- N at the fcc Cu Σ27(115)[1$\bar{1}$0] symmetric tilt grain boundary, energetically preferred interstitial position, 1.00 nm² of boundary area per solute atom: DFT (r2SCAN) (remark: this method missed its lab check) solute trapping energy relative to an interstitial site in bulk Cu, negative if trapped -0.63 eV
- interfacial C at coincident Cu(111)/w-AlN(000$\bar{1}$) (N-terminated), 1 solute per 0.72 nm², 13:9 surface unit cell match, twist angle 13.9°, AlN strain -2.2% and -2.2%: DFT-PBEsol (remark: not checked against measurements; an idealized interface, with no sites tried inside the AlN) ΔE$_{seg}$ for the lowest-energy segregation site, bulk Cu interstitial reference (negative = attractive) -0.57 eV
- B at the coincidence interface of Cu(111) with Ru(0001), substituting for Cu 0.3 Å from the interface plane, one solute atom per 0.72 nm², matched at 13:12 surface cells, rotated by 16.1°, Ru strained by -2.7% and -2.7%: DFT (r2SCAN) (remark: not checked against measurements; an idealized interface, with no sites tried inside the Ru) solute trapping energy relative to an interstitial site in bulk Cu, negative if trapped -1.22 eV
- O at the coincidence interface of Cu(111) with O-terminated α-quartz SiO2(0001), 1 solute per 0.66 nm², 4:1 surface unit cell match, twist angle 0°, SiO$_{2}$ strain 2.8% and 2.8%: DFT-PBEsol (remark: not checked against measurements; an idealized interface, with no sites tried inside the SiO2) ΔE$_{seg}$ for the lowest-energy segregation site, bulk Cu interstitial reference (negative = attractive) -1.29 eV